First-principles data

F/a-HfO2 at 6.7 F atoms nm⁻², surface Hf atom (bonded to 5 O and F, and to O of the adsorbate; 3.3 Å below the adsorbate-free surface's top heavy atom) beside intact adsorbed hexafluoroacetylacetone (enol), coverage 0.84 per nm² by r²SCAN on r²SCAN+rVV10 geometries (remark: one small patch, and a learned potential made the glass; the surface is metastable, as it has a lower form; a bond of the surface opens) -> ground-state partial charge on Hf from Bader analysis 2.62 e, Bader charge on Hf in the core-hole state, including the charge of the hole 2.76 e